| crystal | case | method | remark | surface-normal component of the infrared intensity per cell [km/mol] |
|---|---|---|---|---|
| amorphous InGaZnO4 with 6.9 OH per nm² | band of the O-H stretch of hydrogen-bonded OH bonded to Mo (one mode per cell) at the reacting site after the step O-MoO2Cl* + H2O → O-MoO2(OH)* + HCl (earlier: MoO2Cl2 binds at O-H and loses Cl as HCl), 1.2 nm² cell | rev-vdW-DF2 | not checked against measurements; one small patch, and a learned potential made the glass; the product may have lower forms | 86 |
| bare Mo(110) surface | band of the Si-H stretch of SiH bonded to three Mo (one mode per cell) at the reacting site after the step SiH4 → SiH3* + H*, in-plane cell area of 1.1 nm² | r²SCAN+rVV10 | not checked against measurements; the product may have lower forms | 35 |